Calculated properties

Calculations on Bi2Te3-type In2Te3 (space group R-3m) with HSE06+D3(BJ) yield a DOS near EF (about ±0.2 eV) of 0.162 states/eV per atom.
With DFT-PBEsol, we obtain for GaB4As3PSb (space group P1) a mean atomic volume of 15.4 Å3/atom.
With PET-OMat-S (machine-learned potential), we obtain for zinc-blende BeS (space group F-43m) (-3% biaxial strain in the (001) plane) (remark: without LO-TO splitting) an ω_max(Γ) of 586 1/cm.
Calculations on GaAl5Sb5As (space group Cm) with DFT (r2SCAN) yield a mean atomic volume of 28.2 Å3/atom.
Calculations on zinc-blende ZnS (space group F-43m) (-3% uniaxial strain along [001]) with DFT-PBEsol yield an elastic strain energy of 3.294 meV/atom and a uniaxial normal stress (compression negative) of -1.614 GPa.
With WC, we obtain for Y3MgO (space group Pm-3m) a DOS near EF (about ±0.4 eV) of 0.749 states/eV per atom.
Calculations on CaLi2Br4 (space group C2/m) with PET-OMat-S (machine-learned potential) (remark: without LO-TO splitting) yield an ω_max(Γ) of 335 1/cm.
Calculations on KScHf2O6 (space group Imm2) with hybrid DFT (HSE06) yield an electron effective mass m* of 1.42 m_e.
Calculations on SnPdSc (space group P6_3mc) with DFT (r2SCAN) yield a ρ_calc of 7.483 g/cc, a nearest-neighbor distance averaged over all atoms of 2.753 angstrom, a lattice constant a of 4.531 angstrom, a length of lattice vector c of 6.741 angstrom and a ⟨d⟩ from the Pd site to its 7 NNs of 2.792 angstrom.
Calculations on Ir3PtGa4 (space group P4/mmm) with vdW-DF2 yield a mean atomic volume of 16.0 Å3/atom.
Calculations on ZnLuPO (space group R-3m) with DFT-PBEsol yield a theoretical band gap of 0.91 eV.
Calculations on Pb2AcNaS4 (space group I4/mmm) with mTASK yield an electron effective mass m* of 0.21 m_e.